| Formula | Symmetry | Case | Theory | Remark | Result |
|---|---|---|---|---|---|
| TiO2 | P42/mnm | rutile-type structure, in tension along [110], other stresses relaxed | r²SCAN | past the first instability in r2SCAN | true tensile stress (at 13.8% tensile strain) 30.0 GPa; true tensile stress (at 15% tensile strain) 30.0 GPa; true tensile stress (at 17.5% tensile strain) 29.8 GPa; true tensile stress (at 20% tensile strain) 28.7 GPa |
| hexagonal tantalum disilicide | P6222 | C40 structure, uniaxial tension along [2-1-10], all other stress components relaxed | GGA-PBEsol | - | true tensile stress (at 15% tensile strain) 29.4 GPa; true tensile stress (at 17.5% tensile strain) 30.3 GPa; true tensile stress (at 20% tensile strain) 30.2 GPa; true tensile stress (at 22.5% tensile strain) 29.5 GPa |
| cubic carborundum | F-43m | relaxed [100] tensile loading at a fixed hydrostatic pressure of 8 GPa, with the pressurized crystal as the stress and strain reference | RPBE | - | true tensile stress (at 1% tensile strain) 3.31 GPa; true tensile stress (at 2.5% tensile strain) 8.48 GPa; true tensile stress (at 5% tensile strain) 17.5 GPa; true tensile stress (at 7.5% tensile strain) 26.9 GPa; true tensile stress (at 10% tensile strain) 36.5 GPa; true tensile stress (at 12.5% tensile strain) 45.9 GPa |
| hexagonal tungsten monocarbide | P-6m2 | isostructural with WC, tensile axis [0001], superposed isotropic pressure held at 8 GPa, remaining stresses relaxed, stress and strain with respect to the hydrostatically compressed crystal | GGA-PBEsol | - | true tensile stress (at 1% tensile strain) 9.35 GPa; true tensile stress (at 2.5% tensile strain) 22.5 GPa; true tensile stress (at 5% tensile strain) 42.2 GPa; true tensile stress (at 7.5% tensile strain) 59.1 GPa; true tensile stress (at 10% tensile strain) 73.5 GPa; true tensile stress (at 12.5% tensile strain) 86.1 GPa |
| hexagonal vanadium aluminium carbide | P63/mmc | MAX phase, uniaxial tension along [0001], all other stress components relaxed | GGA-PBEsol | - | true tensile stress (at 15% tensile strain) 31.1 GPa; true tensile stress (at 17.5% tensile strain) 32.8 GPa; true tensile stress (at 20% tensile strain) 33.5 GPa; true tensile stress (at 22.5% tensile strain) 33.1 GPa; true tensile stress (at 25% tensile strain) 31.9 GPa |
| orthorhombic nickel trialuminide | Pnma | cementite structure with lattice parameters c < a < b, uniaxial tensile stress in the [001] direction, transverse stresses relaxed | GGA-PBEsol | - | true tensile stress (at 1% tensile strain) 1.42 GPa; true tensile stress (at 2.5% tensile strain) 3.22 GPa; true tensile stress (at 5% tensile strain) 6.05 GPa; true tensile stress (at 7.5% tensile strain) 8.20 GPa; true tensile stress (at 10% tensile strain) 8.88 GPa; true tensile stress (at 12.5% tensile strain) 9.59 GPa |
| Ge | Fd-3m | ordered alloy with Sb on 1 of 16 Ge sites, neutral Ge15Sb cell of symmetry R3m, in tension along [111], other stresses relaxed | GGA-PBEsol | - | true tensile stress (at 1% tensile strain) 0.68 GPa; true tensile stress (at 2.5% tensile strain) 2.14 GPa; true tensile stress (at 5% tensile strain) 4.59 GPa; true tensile stress (at 7.5% tensile strain) 6.88 GPa; true tensile stress (at 10% tensile strain) 8.46 GPa; true tensile stress (at 12.5% tensile strain) 9.91 GPa |
| cubic barium difluoride | Fm-3m | CaF2-type, under uniaxial tensile stress along [110] | RPBE | past the first instability in r2SCAN | true tensile stress (at 17.5% tensile strain) 5.39 GPa; true tensile stress (at 20% tensile strain) 5.53 GPa; true tensile stress (at 22.5% tensile strain) 5.59 GPa; true tensile stress (at 25% tensile strain) 5.56 GPa; true tensile stress (at 27.5% tensile strain) 5.44 GPa |
| cubic CuPd intermetallic | Pm-3m | tensile loading in the [100] direction, uniaxial stress state | RPBE | so low a stress is rough, and there may be a later peak; past the first instability in r2SCAN | true tensile stress (at 5% tensile strain) 1.17 GPa; true tensile stress (at 6.2% tensile strain) 1.23 GPa; true tensile stress (at 6.9% tensile strain) 1.24 GPa; true tensile stress (at 7.5% tensile strain) 1.26 GPa; true tensile stress (at 7.8% tensile strain) 1.25 GPa; true tensile stress (at 8.1% tensile strain) 1.25 GPa |
| Mo2C | Pbcn | ζ-Fe2N-type structure, axes a < c < b, in tension along [010], other stresses relaxed | RPBE | - | true tensile stress (at 1% tensile strain) 3.56 GPa; true tensile stress (at 2.5% tensile strain) 8.58 GPa; true tensile stress (at 5% tensile strain) 15.9 GPa; true tensile stress (at 7.5% tensile strain) 22.0 GPa; true tensile stress (at 10% tensile strain) 26.8 GPa |
| hexagonal dipalladium silicide | P-62m | Fe2P-type, uniaxial tension along [0001], other stress components relaxed | RPBE | past the first instability in r2SCAN | true tensile stress (at 42.5% tensile strain) 20.3 GPa; true tensile stress (at 45% tensile strain) 20.2 GPa; true tensile stress (at 47.5% tensile strain) 19.9 GPa |
| hexagonal molybdenum monophosphide | P-6m2 | WC-type, uniaxial tension along [0001], other stress components relaxed | r²SCAN | - | true tensile stress (at 1% tensile strain) 4.10 GPa; true tensile stress (at 2.5% tensile strain) 10.1 GPa; true tensile stress (at 5% tensile strain) 19.3 GPa; true tensile stress (at 7.5% tensile strain) 27.0 GPa; true tensile stress (at 10% tensile strain) 31.8 GPa; true tensile stress (at 12.5% tensile strain) 34.4 GPa |
| molybdenum | Im-3m | ordered P-for-Mo substitution (1 per 16 Mo sites), uncharged Mo15P ordered cell, symmetry Pm-3m, pulled along [100] under uniaxial stress | r²SCAN | - | true tensile stress (at 15% tensile strain) 24.1 GPa |
| GaN | P63mc | ordered alloy with Sc on 1 of 8 Ga sites, wurtzite structure, neutral Ga7ScN8 cell of symmetry P3m1, in tension along [0001], other stresses relaxed | GGA-PBEsol | - | true tensile stress (at 13.8% tensile strain) 29.6 GPa; true tensile stress (at 15% tensile strain) 29.1 GPa; true tensile stress (at 15.6% tensile strain) 28.3 GPa; true tensile stress (at 16.2% tensile strain) 22.5 GPa; true tensile stress (at 17.5% tensile strain) 22.7 GPa |
| cubic ruthenium monosilicide | Pm-3m | relaxed [111] tensile loading at a fixed hydrostatic pressure of 8 GPa, with the pressurized crystal as the stress and strain reference | GGA-PBEsol | past the first instability in r2SCAN | true tensile stress (at 10% tensile strain) 19.7 GPa; true tensile stress (at 12.5% tensile strain) 22.2 GPa; true tensile stress (at 15% tensile strain) 23.8 GPa; true tensile stress (at 17.5% tensile strain) 24.8 GPa; true tensile stress (at 20% tensile strain) 25.4 GPa; true tensile stress (at 22.5% tensile strain) 25.6 GPa |
| cubic cobalt monoaluminide | Pm-3m | under uniaxial strain perpendicular to (110), in-plane lattice parameters fixed | RPBE | past the first instability in r2SCAN | true tensile stress (at 15% tensile strain) 28.8 GPa; true tensile stress (at 18% tensile strain) 30.7 GPa; true tensile stress (at 21% tensile strain) 31.7 GPa; true tensile stress (at 24% tensile strain) 32.1 GPa; true tensile stress (at 27% tensile strain) 31.9 GPa; true tensile stress (at 30% tensile strain) 31.2 GPa |